Computed values

We ran DFT-PBEsol on Mn3Ge (No. 223) (+2% strain applied along the [001] axis) and found that its theoretical E_g is 0.00 eV. In the lab, unstrained Mn3Ge (phase not stated) shows a band gap of 0 eV (a metal, no gap).
We ran HSE06@PBE on monoclinic caustic soda (under biaxial strain of +2.25% in the (010) plane, other dimensions fixed) and found that its theoretical E_g is 4.66 eV.
When magnesium dititanate (MgTi2O5) (No. 59) is calculated with BLYP, the theoretical E_g is 3.01 eV. When MgTi2O5 (Cmcm) is measured, the band gap is 3.6 eV (298 K).
We ran HSE06@PBE on InGaAlN3 (No. 8) (-2.4% biaxial strain parallel to (010)) and found that its theoretical E_g is 2.57 eV.
When Si2GeSn (No. 25) (-2.4% biaxial strain parallel to (001)) is calculated with DFT-PBEsol, the theoretical E_g is 0.00 eV.
When CaBaTi2O6 (P4mm) (on the lattice of CaPbTi2O6) is calculated with DFT-HSE06, the theoretical E_g is 3.24 eV.
We ran revPBE on CsNaF2 (No. 123) and found that its theoretical E_g is 4.31 eV.
We ran mBJ on MgCd4Se2Te3 (No. 119) and found that its theoretical E_g is 1.92 eV.